DFT results

* ZrTiO$_4$ (P2$_1$): LDA volume per atom 10.3 Å³/atom
* Sn$_2$AuPd (10-10) surface (P-3m1), 7.3 Å thin film: PET-OMAD-S (machine-learned potential) surface formation energy 0.79 J/m^2